Computed values

Task: estimate the rVV10 result for W2ReS3Se3 (Cm).
Answer: energy of formation -0.51 eV per atom

Task: estimate the v2-sregTM result for Fe2PtNiN (P4/mmm).
Answer: net moment 1.26 μB per atom